Calculated properties

PH3(ads) → PH2(ads) + H(ads) on Mo5Si3(110)
functional: non-spin-polarized r2SCAN+rVV10//rev-vdW-DF2
remark: the same calculation in rev-vdW-DF2 missed its lab check; these minima needn't be the lowest
ΔE‡_fwd relative to the local minimum adjoining the TS on the reactant side: 0.036 eV
ETS − E(local minimum just after the TS): 0.229 eV